formula; space group; system; theory; result
Sr(HSeO3)2 (strontium hydrogen selenite); P-1, No. 2; -; r2SCAN+rVV10; calculated smallest valence-to-conduction band separation at the same k-point 4.82 eV
ordered BaTe0.5S0.5; R-3m, No. 166; at 300 K; r2SCAN+rVV10; "cubic anharmonicity of the forces at classical thermal amplitudes as a percentage of the harmonic term 20; percentage contribution of four-phonon processes to the scattering of heat-carrying phonons 9; wave-like tunneling share of κL in percent 2"
Sr2La2O5; Cmce, No. 64; electron carriers; HSE06 with spin–orbit coupling; "Seebeck coefficient (1e+18 cm⁻³ doping, 900 K) -673 uV/K; Seebeck coefficient (1e+19 cm⁻³ doping, 900 K) -475 uV/K; Seebeck coefficient (1e+20 cm⁻³ doping, 900 K) -279 uV/K; Seebeck coefficient (1e+21 cm⁻³ doping, 900 K) -98 uV/K"
NaTbO2; I41/amd, No. 141; at 300 K; r²SCAN; "lattice thermal conductivity 6.6 W/(m K); isotope-pure lattice thermal conductivity (LTC) 6.6 W/(m K); lattice thermal conductivity κL for 100 nm grains 3.7 W/(m K); lattice thermal diffusivity 2.6 mm²/s; CV/V 2.55 MJ/(m³ K); anharmonic phonon linewidth as a percentage of phonon frequency (weighted by heat capacity) 3.0"
AgCr2Se4; Fd-3m, No. 227; -; r²SCAN; "average on-site force constant of Ag 78 N/m; average on-site force constant of Cr 135 N/m; average on-site force constant of Se 121 N/m"
BiZnInS4; Imma; at 300 K; r²SCAN; "κL along a 2.9 W/(m K); b-axis lattice thermal conductivity 2.4 W/(m K); κ_lat (c axis) 2.6 W/(m K)"
La2OS2; Pnma, No. 62; -; r²SCAN; "frequency of the strongest IR mode 187 1/cm; IR intensity of the most intense mode 920 km/mol; summed IR intensity ΣI_IR 3704 km/mol; ωLO,max 475 1/cm"
Sr2Cu2ZrS5; C2/m, No. 12; -; r²SCAN; ΔEf -1.65 eV/atom
h-indium manganite; P63cm, No. 185; at 600 K; r2SCAN+U; "grain-interior phonon thermal conductivity parallel to a at 100 nm grain size 2.3 W/(m K); intragranular κ_lat along the b axis (grain size 100 nm) 2.3 W/(m K); phonon thermal conductivity in the c direction inside one 100 nm grain 3.0 W/(m K)"
Sm2SiO4Te; Pbcm, No. 57; at 600 K; r²SCAN; "median MFP of heat-carrying phonons 6.1 nm; median group velocity of heat-carrying phonons 2.0 km s⁻¹; median heat-carrier lifetime 3.3 ps"
In(TeO3)Cl; P21/c; electrons; HSE06 with spin–orbit coupling; "largest ratio of power factor to scattering time at 300 K 10 ×10¹⁰ W/(m K² s); largest ratio of power factor to scattering time at 600 K 27 ×10¹⁰ W/(m K² s); largest ratio of power factor to scattering time at 900 K 39 ×10¹⁰ W/(m K² s)"
LiAuF6 (lithium hexafluoroaurate); R-3, No. 148; -; r²SCAN; ΔEf -1.64 eV/atom